When TaLuP2Cl2 (R-3m) is calculated with DFT-PBE, the formation enthalpy is -0.52 eV/atom.